DFT results

Formula & Symmetry & Functional & Bulk elastic modulus [GPa] \\
\hline
Th$_3$Ni$_3$Sb$_4$ & I$\bar{4}$3d & r²SCAN & 112 \\
Mn$_2$FeAl & Imm2 & r²SCAN & 105 \\